DFT results

polar Pca2₁ phase of HfO2 with 3.12 cat.% Cd and compensating vacancies on 1.56% of O sites, unstressed, one Hf31CdO63 special quasi-random structure, single-domain, long axis labelled 1, positive 3 along the polarization relative to the fluorite parent phase by r2SCAN+rVV10 (remark: not checked against measurements) → elastic stiffness coefficient c11 (Voigt notation) 396 GPa, elastic stiffness coefficient c22 (Voigt notation) 398 GPa, elastic stiffness coefficient c33 (Voigt notation) 396 GPa, elastic stiffness coefficient c23 (Voigt notation) 132 GPa, elastic stiffness coefficient c13 (Voigt notation) 122 GPa, elastic stiffness coefficient c12 (Voigt notation) 154 GPa